## TaTiC<sub>2</sub> (P4/mmm)
r2SCAN results
EFG V<sub>zz</sub> (Ti): -0.05 ×10²¹ V/m²
quadrupole asymmetry parameter for titanium: 0.00
Ti quadrupolar coupling magnitude: 0.283 MHz
highest-frequency Ti NQR line: 0.061 MHz
EFG V<sub>zz</sub> (Ta): -3.25 ×10²¹ V/m²
quadrupole asymmetry parameter for tantalum: 0.00

## AlGa<sub>3</sub>Y<sub>3</sub>Ge<sub>2</sub> (P-62m)
r2SCAN results
⟨V<sub>Bader</sub>⟩(Y): 16.4 Å^3
⟨V<sub>Bader</sub>⟩(Ga): 21.9 Å^3
⟨V<sub>Bader</sub>⟩(Al): 14.6 Å^3
⟨V<sub>Bader</sub>⟩(Ge): 26.5 Å^3